Formula & Space group & Case & Functional & Remark & Result \\
\hline
amorphous oxide of In and Zn in the atomic ratio 5:1 & - & O atom (bonded to 4 In; 3.95 Å from the defect) at interstitial H (charge -1; as a hydroxyl; nearest metals In at 2.4 Å, In at 2.7 Å, In at 2.7 Å, In at 2.7 Å and In at 2.8 Å) & LAK on r²SCAN geometries & such values missed their lab check; a learned potential made the glass; it may ionize in a larger cell; metals trap two of the electrons, and in HSE06 such forms are almost never as stable as charge +1 & quadrupole coupling C_Q of ¹⁷O -1.51 MHz \\
bare Cu(111) versus amorphous SiO2 with 4.1 OH per nm² & - & initial uptake of HfI4 after the inhibitor pyridine (100 Pa; a full layer wherever it stays), precursor at 10 Pa & transition-state theory on rev-vdW-DF2//r²SCAN+rVV10 (no better than guessing on published processes) & this method missed its lab check on sticking probabilities; first steps on ideal surfaces, not a film's selectivity; one patch of a glass that a learned potential made; the reference surface relaxed to a lower form; the slab has a lower form; this approach missed its lab check on selectivity; uptake on Cu(111) is rough & log10 of the uptake rate on Cu(111) over that on SiO2 (150 °C) 0.0; log10 of the uptake rate on Cu(111) over that on SiO2 (250 °C) 0.0; log10 of the uptake rate on Cu(111) over that on SiO2 (350 °C) -0.8 \\
H-occupied O vacancy in amorphous Ga-Zn oxide with Ga:Zn = 1:2 & - & site-averaged, E$_{F}$ at the CBM, relative to ½O$_{2}$ and ½H$_{2}$ & HISS & a learned potential made the glass; not checked against measurements & formation energy (charge +1) 4.11 eV \\
monoclinic HfO$_{2}$ & #14 & point defect Na$_{\mathrm{i}}$ & DD-RSH-CAM & - & distance from the Na atom to its nearest neighbour, O (charge +1) 2.02 Å; distance from the Na atom to its nearest neighbour, O (charge 0) 2.03 Å \\
Pt & #225 & N diffusing interstitially, N$_{2}$ pressure of 1 bar, dilute limit assumed, compound phases excluded & r²SCAN + harmonic transition-state theory & this method missed its lab check on diffusivities; run without spin, though r2SCAN would give the crystal moments & log10 of the permeability in atoms/(m s) (100 °C) -32.7; log10 of the permeability in atoms/(m s) (400 °C) -10.0; log10 of the permeability in atoms/(m s) (800 °C) 0.6 \\
gaseous RuCl2(CO)4 & - & name: tetracarbonyldichlororuthenium & ωB97M-V//ωB97X-D3(BJ) & - & Ru 4d share of the extra electron's orbital in the fragmented anion 46 %; C 2p share of the extra electron's orbital in the fragmented anion 16 %; C 2s share of the extra electron's orbital in the fragmented anion 14 %; Cl 3p share of the extra electron's orbital in the fragmented anion 10 %; O 2p share of the extra electron's orbital in the fragmented anion 7 %; share of the extra electron's orbital in the fragmented anion that lies outside the free atoms' occupied shells 6 % \\
CH$_{3}$C(O)CCHC(CCH)CH(C)CH$_{2}$(a) → CH$_{2}$CH(C)C(CCH)CHC(a) + CH$_{3}$CO(a) on the ruthenium (10$\bar{1}$5) surface & - & - & rev-vdW-DF2 & not checked against measurements & reaction energy (each species adsorbed separately) 0.12 eV \\
conversion of [HfF$_{2}$(OH)$_{2}$(H$_{2}$O)$_{2}$] to [HfF$_{3}$(OH)(H$_{2}$O)$_{2}$] in water with uptake of HF and release of H$_{2}$O & - & - & r²SCAN-D4/SMD//B3LYP-D4 with no outer waters & not checked against measurements, and ωB97M-V/SMD's mean absolute error on binding constants is 8.1 log units & log10 of the equilibrium constant at 25 °C 10.4 \\
gas-phase dissociative electron attachment e⁻ + TiCp(NH2) → Ti(NH2) + Cp⁻ & - & - & CCSD(T)//ωB97X-D3(BJ) & not checked against measurements & thermochemical threshold energy at 0 K 2.87 eV \\
amorphous InGaZnO4 & - & O atom (neighbours Zn at 1.86 Å (which has 4 O), Ga at 2.03 Å (6 O), Zn at 2.11 Å (5 O), In at 2.24 Å (6 O)), defect-free, quenched sample 7, 1 eV broadening, energy scale calibrated to ZnO's measured peak & r²SCAN with half a core hole & such values missed their lab check; a learned potential made the glass & onset of the O K-edge absorption (where the cross-section reaches 0.25 Mb) 532.12 eV; centroid of the O K-edge absorption (over 528 to 548 eV) 538.88 eV; peak energy of the O K-edge absorption (1st of 4 peaks) 534.7 eV; peak energy of the O K-edge absorption (2nd of 4 peaks) 538.0 eV; peak energy of the O K-edge absorption (3rd of 4 peaks) 539.6 eV; peak energy of the O K-edge absorption (4th of 4 peaks) 547.3 eV \\
4H-SiC & - & H$_{\mathrm{i}}$-H$_{\mathrm{i}}$ pair, 4H polytype, charge -1, spin 1/2, about C1 symmetry, nucleus: Si with 1 H at 1.81 Å and 4 C at 1.89 to 1.94 Å, 3.88 Å from the atom with the most spin & DFT-HSE06 & this charge is never the stable one; the isotropic part lacks core polarization & principal ²⁹Si hyperfine value (smallest in size) -58.9 MHz; principal ²⁹Si hyperfine value (middle in size) -59.7 MHz; principal ²⁹Si hyperfine value (largest in size) -72.9 MHz \\
gaseous PH2I⁻ & - & doublet, anion of: iodophosphine & ωB97X-D3(BJ) & - & Hirshfeld charge on the P atom -0.23 e; Hirshfeld charge on each H atom -0.04 e; Hirshfeld charge on the I atom -0.68 e; Hirshfeld spin population on the P atom 0.69; Hirshfeld spin population on each H atom 0.02; Hirshfeld spin population on the I atom 0.26 \\
MFM capacitor at 0 V (ferroelectric: Pca21 ZrO$_{2}$ (111), both electrodes: V-terminated VN (111)) & - & thickness: 6 cation planes, electrodes: VN (B1) strained to the film, model: abrupt single-domain, P reference: cubic fluorite & LDA on r²SCAN+rVV10 geometries & the same calculation in HSE06 missed its lab check; the electrode is strained by up to 6.5%; an electrode reconstructed; the film became distorted at an interface & electron barrier (interface that the polarization points away from) 0.56 eV; electron barrier (interface that the polarization points toward) 0.82 eV; hole barrier (interface that the polarization points away from) 3.20 eV; hole barrier (interface that the polarization points toward) 2.95 eV \\
non-crystalline In–Ga–Zn oxide with [In]:[Ga]:[Zn] = 1:3:2 & - & Ga atom (bonded to 5 O; 3.12 Å from the defect) at interstitial H (charge +1; as a hydroxyl; nearest metals Zn at 2.4 Å, In at 2.5 Å, In at 2.8 Å, Ga at 2.9 Å and Zn at 2.9 Å) & DFT-r2SCAN & not checked against measurements; a learned potential made the glass; without the cell's charged background, about 0.2 eV higher per unit of positive charge; with the core hole its sign may differ & initial-state Ga 1s binding-energy shift (relative to its element's mean in the defect-free film) -0.06 eV; initial-state Ga 1s binding-energy shift (relative to the same atom without the defect) 0.01 eV \\
adsorbed SiClI on the Si-terminated (011) facet of IrSi (axes chosen so that b < a < c) & - & - & rev-vdW-DF2 & this method missed its lab check & formation energy (against HCl(g), SiH4(g), HI(g) and H2(g)) -3.40 eV \\
bare Si(001)-2×1 surface & - & reaction Ge2H6(g) → Ge2H5* + H* (dissociative adsorption) at the two atoms of one dimer (bare Si and bare Si), A = 2.36 nm² per surface cell & HSE06-D3(BJ)//r²SCAN+rVV10 & not checked against measurements & adsorption energy before reaction (negative if bound) -0.91 eV; reaction energy (from the separated reactants to the product) -2.92 eV \\